We ran r²SCAN on Rb2NpF6 (Cmcm) and found that its shortest Np–F distance is 2.19 angstrom and its shortest Rb–F distance is 2.89 angstrom.
When SrCuGa3 (I4mm) is calculated with r²SCAN, the shortest Cu–Ga distance is 2.48 angstrom and the shortest Sr–Ga distance is 3.22 angstrom.
When C16H24AgKN4O12 (I4/m) is calculated with r2SCAN+rVV10, the shortest O–H distance is 0.98 angstrom, the shortest C–H distance is 1.09 angstrom, the shortest C–O distance is 1.23 angstrom, the shortest C–N distance is 1.36 angstrom, the shortest Ag–N distance is 2.00 angstrom and the shortest K–O distance is 2.97 angstrom.
We ran r²SCAN on CuNi2Te4 (Fd-3m) and found that its shortest Cu–Te distance is 2.54 angstrom and its shortest Ni–Te distance is 2.59 angstrom.